ordered Zn0.25Cd0.75O (P-43m) was studied in MACE-MPA-0 (machine-learned potential), where its modulus of rigidity (Hill average) equals 21.09 GPa, its Hill-averaged Young's modulus equals 59.05 GPa, its ΔE_mix vs. F-43m CdO and F-43m ZnO equals 9.428 meV/atom, its Voigt-Reuss-Hill Poisson ratio ν_VRH equals 0.400, its longitudinal sound speed in the polycrystalline material equals 4.535 km s⁻¹ and its S-wave velocity of the polycrystalline material equals 1.849 km s⁻¹. Within PET-OMat-S+D3(BJ) (machine-learned potential), La2Cl3Br3 (Pm) is found to have a modulus of rigidity (Hill average) of 17.12 GPa and a Hill-averaged Young's modulus of 43.79 GPa.